beta-platinic oxide, electrons
functional: HSE06+SOC
Seebeck coefficient at 900 K (doping 1e+18 per cm³): -839 μV/K
Seebeck coefficient at 900 K (doping 1e+19 per cm³): -641 μV/K
Seebeck coefficient at 900 K (doping 1e+20 per cm³): -443 μV/K
Seebeck coefficient at 900 K (doping 1e+21 per cm³): -245 μV/K

IrSbS (No. 29), holes
functional: r2SCAN+SOC
remark: The undoped crystal's own electrons and holes change the coefficient by 10 μV/K or more up to 10¹⁸ per cm³ at 900 K, and the second set's often at heavier doping and lower temperature too. Those values hang on the gap, and on giving electrons and holes the same relaxation time. r2SCAN usually makes a gap too narrow. HSE06 gives these bands a gap of 1.79 eV
Seebeck coefficient at 900 K (doping 1e+18 per cm³): 762 μV/K
Seebeck coefficient at 900 K (doping 1e+19 per cm³): 593 μV/K
Seebeck coefficient at 900 K (doping 1e+20 per cm³): 396 μV/K
Seebeck coefficient at 900 K (doping 1e+21 per cm³): 201 μV/K

B6O (R-3m), electrons
functional: HSE06+SOC
Seebeck coefficient at 900 K (doping 1e+18 per cm³): -493 μV/K
Seebeck coefficient at 900 K (doping 1e+19 per cm³): -298 μV/K
Seebeck coefficient at 900 K (doping 1e+20 per cm³): -124 μV/K

delafossite CuRhO2, holes
functional: HSE06+SOC
Seebeck coefficient at 900 K (doping 1e+18 per cm³): 848 μV/K
Seebeck coefficient at 900 K (doping 1e+19 per cm³): 650 μV/K
Seebeck coefficient at 900 K (doping 1e+20 per cm³): 452 μV/K
Seebeck coefficient at 900 K (doping 1e+21 per cm³): 254 μV/K

t-elemental selenium, electrons
functional: r2SCAN+SOC
remark: The undoped crystal's own electrons and holes change the coefficient by 10 μV/K or more up to 10¹⁸ per cm³ at 900 K, and the second set's often at heavier doping and lower temperature too. Those values hang on the gap, and on giving electrons and holes the same relaxation time. r2SCAN usually makes a gap too narrow. HSE06 gives these bands a gap of 1.54 eV
Seebeck coefficient at 900 K (doping 1e+18 per cm³): -530 μV/K
Seebeck coefficient at 900 K (doping 1e+19 per cm³): -385 μV/K
Seebeck coefficient at 900 K (doping 1e+20 per cm³): -219 μV/K
Seebeck coefficient at 900 K (doping 1e+21 per cm³): -136 μV/K

La2Ti2O5Se2 (No. 12), holes
functional: r2SCAN+SOC
remark: The undoped crystal's own electrons and holes change the coefficient by 10 μV/K or more up to 10¹⁸ per cm³ at 900 K, and the second set's often at heavier doping and lower temperature too. Those values hang on the gap, and on giving electrons and holes the same relaxation time. r2SCAN usually makes a gap too narrow. HSE06 gives these bands a gap of 1.50 eV
Seebeck coefficient at 900 K (doping 1e+18 per cm³): 319 μV/K
Seebeck coefficient at 900 K (doping 1e+19 per cm³): 394 μV/K
Seebeck coefficient at 900 K (doping 1e+20 per cm³): 213 μV/K
Seebeck coefficient at 900 K (doping 1e+21 per cm³): 97 μV/K

tetrasodium silicate (Na4SiO4) (No. 2), electrons
functional: HSE06+SOC
Seebeck coefficient at 900 K (doping 1e+18 per cm³): -541 μV/K
Seebeck coefficient at 900 K (doping 1e+19 per cm³): -344 μV/K
Seebeck coefficient at 900 K (doping 1e+20 per cm³): -161 μV/K

NaHoSe2 (No. 166), electrons
functional: r2SCAN+SOC
Seebeck coefficient at 900 K (doping 1e+18 per cm³): -674 μV/K
Seebeck coefficient at 900 K (doping 1e+19 per cm³): -476 μV/K
Seebeck coefficient at 900 K (doping 1e+20 per cm³): -282 μV/K
Seebeck coefficient at 900 K (doping 1e+21 per cm³): -116 μV/K

PtBe5 (F-43m), electrons
functional: HSE06+SOC
Seebeck coefficient at 900 K (doping 1e+18 per cm³): 124 μV/K
Seebeck coefficient at 900 K (doping 1e+19 per cm³): 91 μV/K
Seebeck coefficient at 900 K (doping 1e+20 per cm³): -182 μV/K
Seebeck coefficient at 900 K (doping 1e+21 per cm³): -167 μV/K

SnB2O3F2 (No. 157), electrons
functional: HSE06+SOC
Seebeck coefficient at 900 K (doping 1e+18 per cm³): -757 μV/K
Seebeck coefficient at 900 K (doping 1e+19 per cm³): -558 μV/K
Seebeck coefficient at 900 K (doping 1e+20 per cm³): -361 μV/K
Seebeck coefficient at 900 K (doping 1e+21 per cm³): -173 μV/K

ZnInAlO4 (No. 63), holes
functional: r2SCAN+SOC
Seebeck coefficient at 900 K (doping 1e+18 per cm³): 780 μV/K
Seebeck coefficient at 900 K (doping 1e+19 per cm³): 582 μV/K
Seebeck coefficient at 900 K (doping 1e+20 per cm³): 385 μV/K
Seebeck coefficient at 900 K (doping 1e+21 per cm³): 198 μV/K

SrNb2O6 (Pbam), holes
functional: r2SCAN+SOC
Seebeck coefficient at 900 K (doping 1e+18 per cm³): 816 μV/K
Seebeck coefficient at 900 K (doping 1e+19 per cm³): 618 μV/K
Seebeck coefficient at 900 K (doping 1e+20 per cm³): 420 μV/K
Seebeck coefficient at 900 K (doping 1e+21 per cm³): 226 μV/K

Sr2Ca2As2O (No. 139), electrons
functional: r2SCAN+SOC
Seebeck coefficient at 900 K (doping 1e+18 per cm³): -504 μV/K
Seebeck coefficient at 900 K (doping 1e+19 per cm³): -308 μV/K
Seebeck coefficient at 900 K (doping 1e+20 per cm³): -136 μV/K

NaYMgWO6 (No. 4), electrons
functional: HSE06+SOC
remark: The electrons are so heavy that they may hop rather than move in bands, which the calculation assumes
Seebeck coefficient at 900 K (doping 1e+18 per cm³): -826 μV/K
Seebeck coefficient at 900 K (doping 1e+19 per cm³): -628 μV/K
Seebeck coefficient at 900 K (doping 1e+20 per cm³): -430 μV/K
Seebeck coefficient at 900 K (doping 1e+21 per cm³): -233 μV/K

lithium ditungstate (Li2W2O7) (No. 2), electrons
functional: r2SCAN+SOC
remark: The electrons are so heavy that they may hop rather than move in bands, which the calculation assumes
Seebeck coefficient at 900 K (doping 1e+18 per cm³): -786 μV/K
Seebeck coefficient at 900 K (doping 1e+19 per cm³): -588 μV/K
Seebeck coefficient at 900 K (doping 1e+20 per cm³): -389 μV/K
Seebeck coefficient at 900 K (doping 1e+21 per cm³): -188 μV/K

Sr2MgMoO6 (I4/m), holes
functional: HSE06+SOC
Seebeck coefficient at 900 K (doping 1e+18 per cm³): 844 μV/K
Seebeck coefficient at 900 K (doping 1e+19 per cm³): 646 μV/K
Seebeck coefficient at 900 K (doping 1e+20 per cm³): 448 μV/K
Seebeck coefficient at 900 K (doping 1e+21 per cm³): 251 μV/K